Computed values

Q: What does harmonic transition-state theory on RPBE//rev-vdW-DF2 give for the reaction Mo(OH)* + H* → Mo* + H2O* on Si-terminated Mo3Si(110) (remark: the saddle is only one stage's, and another may be higher; DFT didn't follow the whole path)?
A: The log10 of the forward rate constant in s⁻¹ (200 °C, per site at unit coverages) is -4.5, the log10 of the forward rate constant in s⁻¹ (300 °C, per site at unit coverages) is -1.5, the log10 of the forward rate constant in s⁻¹ (400 °C, per site at unit coverages) is 0.6 and the log10 of the backward rate constant in s⁻¹ (300 °C, per site at unit coverages) is 7.2.

Task: estimate the r²SCAN result for polar orthorhombic (Pca21) ZrO₂ with Ge on 6.25% of the cation sites ((111) film, -1% biaxial strain, one Zr₃₀Ge₂O₆₄ SQS) (remark: not checked against measurements).
Answer: mean static permittivity (at fixed strain) 27.2, static permittivity normal to the film (at fixed strain) 28.9, mean optical permittivity 4.97, static permittivity along the long axis a (at fixed strain) 20.4, static permittivity along b (at fixed strain) 29.1 and static permittivity along the polar axis c (at fixed strain) 32.1

Task: estimate the HSE06 ΔSCF on r2SCAN geometries result for Sc on Si's site in diamond cubic Si (Fd-3m) (charge +1, atom: Sc with 9 Si at 2.57 to 3.18 Å, part of the defect) (remark: such values missed their lab check, which had only other elements; one k-point can split like atoms by about 0.3 eV).
Answer: core-level Sc 2p binding-energy shift (relative to Sc on Si's site at charge -1) 0.95 eV

Task: estimate the r2SCAN+rVV10 result for (2,4-dimethylpentadienyl)(ethylcyclopentadienyl)ruthenium adsorbed on a full inhibitor layer of 3-hexyne (bound by hexyne → C6H9* + ½ H2; 3.2 per nm²) on bare Ru(0001) (1.57 nm² cell).
Answer: shortest distance from the molecule's H to an inhibitor's H 2.08 Å, height of the precursor's Ru above the undisturbed layer's top heavy atom 2.9 Å and net Bader charge of the adsorbed molecule 0.01 e

Task: estimate the CCSD(T)//ωB97X-D3(BJ) result for gaseous BBr (name: boron monobromide) (remark: not checked against measurements).
Answer: adiabatic electron affinity 0.17 eV and anion vertical detachment energy 0.42 eV

Task: estimate the rev-vdW-DF2 result for the band of the bend of OH bonded to three Hf (mixed with the bend of OH bonded to two Hf; antisymmetric Hf-O stretch of O bonded to three Hf; the lower in wavenumber of 2 such; one mode per cell) at the reacting site after the step O-H* + HfCl4 → O-HfCl3* + HCl on hydroxylated monoclinic HfO₂(001) (bridging OH density 7.6 nm⁻²) (slab model with a cell area of 1.1 nm²) (remark: not checked against measurements; the product may have lower forms; less sure, as it couples to atoms that were held).
Answer: infrared intensity (per cell, field normal to the surface) 0.0 km/mol

Task: estimate the ωB97M-V/SMD//B3LYP-D4 result for the aqueous reaction Si(NH₂)₂(OH)-OSiH₃ + H2O (Si-O bond cleavage, silicon oxynitride cluster model) (pure water, 3 explicit water molecules added, via the associative pathway) (remark: this method missed its lab check; probably overstates the barrier, as another protonated group would leave first).
Answer: Gibbs energy barrier at 25 °C (largest rise from the reactants or any minimum reached first, even off the path) 66.9 kJ/mol and log10 of the Eyring rate per bond in s⁻¹ (25 °C, in pure water) 1.1

Task: estimate the r²SCAN result for an O atom (bonded to 2 In and 1 Zn; 3.11 Å from the defect) at interstitial H (charge -1; as a hydroxyl; nearest metals Ga at 2.4 Å, In at 2.5 Å, Zn at 2.6 Å, In at 2.6 Å and Ga at 3.5 Å) in amorphous phase of InGaZnO₄ (3 K/ps quench) (remark: not checked against measurements; a learned potential made the glass; metals trap two of the electrons, and in HSE06 such forms are almost never as stable as charge +1; includes a lasting rearrangement of the glass; without the cell's charged background, about 0.2 eV higher per unit of positive charge; with the core hole its sign may differ).
Answer: initial-state O 1s binding-energy shift (relative to its element's mean in the defect-free film) -0.47 eV and initial-state O 1s binding-energy shift (relative to the same atom without the defect) 0.00 eV